{"formula": "triclinic Cu3Fe4(PO4)6", "sg": "P-1, no. 2", "xc": "r²SCAN+U", "mean atomic volume [Å3/atom]": 11.0}
{"formula": "rhombohedral Cs2RbSnF6", "sg": "R-3m, no. 166", "xc": "DFT-r2SCAN", "mean atomic volume [Å3/atom]": 23.5}
{"formula": "monoclinic Sr3Si8P14", "sg": "P2_1/c, no. 14", "xc": "DFT-r2SCAN", "mean atomic volume [Å3/atom]": 21.6}
{"formula": "tetragonal La8AuGe5", "sg": "I-4, no. 82", "xc": "DFT-r2SCAN", "mean atomic volume [Å3/atom]": 29.4}